DFT results

Task: estimate the RPBE ΔSCF on r2SCAN+rVV10 geometries result for a C atom (in CO; bonded to O, and to Co of the surface) of reacted W(CO)6 (split into C5O5W (on Co) and CO (on Co)) on bare Co(0001) (coverage 1.19 per nm²) (remark: its lab check passed, but had no case like this; other products may be lower).
Answer: EB(C 1s) (EF = 0, calibrated to one experimental line) 285.58 eV

Task: estimate the HSE06 on r2SCAN geometries result for an O atom (neighbours Ga at 1.85 Å (which has 4 O), Zn at 2.03 Å (4 O), In at 2.13 Å (5 O); 3.26 Å from the defect) at an O vacancy (charge +2; the missing O was bonded to 3 In; nearest metals In at 2.3 Å, In at 2.5 Å, In at 3.0 Å, In at 3.2 Å and In at 3.3 Å) in amorphous In-Ga-Zn oxide (In:Ga:Zn = 5:1:6) (remark: such values missed their lab check; a learned potential made the glass; includes a lasting rearrangement of the glass).
Answer: ¹⁷O quadrupole coupling constant (C_Q) 5.63 MHz and asymmetry ηQ of the quadrupole coupling tensor 0.19

Q: What does ωB97M-V/C-PCM//B3LYP-D4 give for the splitting of Si(OSiH3)2F-OSiH3 (model cluster for SiO2) at its Si–O bond by aqueous HF with two etchant molecules taking part (explicit solvation by 3 extra waters, 1 molar etchant in preassociated form, associative channel) (remark: this method missed its lab check)?
A: The Gibbs free energy of association of the separated reactants into the reactant complex at 25 °C is 41.0 kJ mol⁻¹, the Gibbs free energy of the first transition state (Si-F bond formation and H transfer) relative to the separated reactants at 25 °C is 75.1 kJ mol⁻¹, the Gibbs free energy of the first intermediate (adduct) relative to the separated reactants at 25 °C is 51.1 kJ mol⁻¹, the TS2 free energy vs. free reactants (2 H transfers, 25 °C) is 60.4 kJ mol⁻¹, the Gibbs free energy of the second intermediate (adduct) relative to the separated reactants at 25 °C is 53.5 kJ mol⁻¹ and the Gibbs free energy of TS3 (Si-O bond cleavage) relative to the separated reactants at 25 °C is 63.1 kJ mol⁻¹.

Task: estimate the RPBE//rev-vdW-DF2 result for the reaction Mo(PF3)4* → Mo(PF3)3* + PF3* on Si-terminated Mo3Si(110).
Answer: barrier height from the adsorbed reactant to the transition state 0.76 eV

Task: estimate the ωB97M-V//ωB97X-D3(BJ) result for the gas-phase electron-impact dissociative ionization e + NbO(OH)2 → NbO(OH)⁺ + OH + 2e (remark: not checked against measurements).
Answer: thermodynamic energy threshold E_thr at 0 K 12.63 eV

Q: What does r²SCAN give for an In atom (neighbours O at 2.12, 2.15, 2.16, 2.24, 2.29 and 2.32 Å; nearest metal Ga at 3.02 Å; 2.46 Å from the defect) at interstitial H (charge +1; as a hydroxyl; nearest metals Zn at 2.4 Å, In at 2.5 Å, In at 2.8 Å, Ga at 2.9 Å and Zn at 2.9 Å) in amorphous InGaZnO_x (In/Ga/Zn molar ratio 1/3/2) (remark: not checked against measurements; a learned potential made the glass; without the cell's charged background, about 0.2 eV higher per unit of positive charge; with the core hole its sign may differ)?
A: The ΔEB(In 1s, initial state) with respect to the pristine-film In average is 0.33 eV and the defect-induced initial-state shift in the In 1s binding energy of the same atom is 0.33 eV.

Q: What does LAK on r2SCAN geometries give for Al-doped Si3Ge (P-4m2, 6.25% of Ge sites substituted, 7.5×10²⁰ cm⁻³) (ordered alloy supercell, periodic charge-neutral doping, pristine r2SCAN lattice constants, SOC not included) (remark: not checked against measurements)?
A: The energy of the conduction valley at 0.33 of the way from Γ to Z relative to the band edge (undoped host) is 0.156 eV and the change on doping in the energy of the conduction valley at 0.33 of the way from Γ to Z relative to the band edge is -0.022 eV.

Task: estimate the transition-state theory on rev-vdW-DF2//r2SCAN+rVV10 result for the reaction C4H9S* → C4H9* + S* at a full inhibitor layer of butanethiol (bound by BuSH → C4H9S* + ½ H2; 5.7 per nm²) on pristine Ru(0001) (1.57 nm² surface unit cell) (remark: r2SCAN+rVV10 missed its lab check on layers' densities and losses; the products may lie far above their lowest places).
Answer: log10 of the reverse rate constant in s⁻¹ at 250 °C 9.3